CrYC2 in P6_3/mmc, hexagonal
functional: DFT (r2SCAN)
G: 120 GPa
Young modulus: 288 GPa

Co3IrPt2 in P4/mmm
functional: DFT (r2SCAN)
G: 109 GPa
Young modulus: 283 GPa

Ga4In2O9 in P-3c1, trigonal
functional: DFT (r2SCAN)
G: 84 GPa
Young modulus: 223 GPa

CoMn3Hf2 in P6_3/mmc, hexagonal
functional: DFT (r2SCAN)
G: 83 GPa
Young modulus: 203 GPa

HgPtCa2As2 in Pmmn, orthorhombic
functional: DFT (r2SCAN)
G: 20 GPa
Young modulus: 54 GPa

In2Ti2N in R-3m, rhombohedral
functional: DFT (r2SCAN)
G: 57 GPa
Young modulus: 145 GPa

Co6CuP4 in P-6m2
functional: DFT (r2SCAN)
G: 99 GPa
Young modulus: 259 GPa

Mn4CdLi5Rb5Se10 in Cm, monoclinic
functional: r²SCAN+rVV10
G: 16 GPa
Young modulus: 41 GPa

Cs2CoBr4 in Pnma
functional: r²SCAN+rVV10
G: 7 GPa
Young modulus: 18 GPa

CuNi2O3 in C2/c
functional: r²SCAN+U
G: 77 GPa
Young modulus: 203 GPa

Co2Cs2O5 in Cmcm, orthorhombic
functional: DFT (r2SCAN)
G: 12 GPa
Young modulus: 29 GPa

Ti2CaSrO6 in Cmcm, orthorhombic
functional: DFT (r2SCAN)
G: 110 GPa
Young modulus: 276 GPa

Cd3Cu7Ni5Sc3 in Amm2, orthorhombic
functional: r²SCAN+rVV10
G: 45 GPa
Young modulus: 120 GPa

SnCa2S4 in Fdd2, orthorhombic
functional: r²SCAN+rVV10
G: 14 GPa
Young modulus: 39 GPa

Au3KTe2 in P-3m1, trigonal
functional: r²SCAN+rVV10
G: 9 GPa
Young modulus: 23 GPa

B2As in Fddd, orthorhombic
functional: r²SCAN+rVV10
G: 56 GPa
Young modulus: 132 GPa

iron(III) oxyfluoride in Pnma, orthorhombic
functional: r²SCAN+U
G: 39 GPa
Young modulus: 103 GPa

MoLaN3 in C2/c, monoclinic
functional: DFT (r2SCAN)
G: 38 GPa
Young modulus: 100 GPa

CaTcB2O6 in R-3, rhombohedral
functional: DFT (r2SCAN)
G: 61 GPa
Young modulus: 159 GPa

Ti3BO in R-3m, rhombohedral
functional: DFT (r2SCAN)
G: 92 GPa
Young modulus: 237 GPa

Cs4AgAu3 in Im-3m
functional: DFT (r2SCAN)
G: 7 GPa
Young modulus: 18 GPa

indium(II) selenide in C2/m, monoclinic
functional: r²SCAN+rVV10
G: 9 GPa
Young modulus: 21 GPa

CrTiAs in P-62m, hexagonal
functional: DFT (r2SCAN)
G: 74 GPa
Young modulus: 183 GPa

NiTlCs2Cl6 in P4/mmm, tetragonal
functional: r²SCAN+rVV10
G: 18 GPa
Young modulus: 47 GPa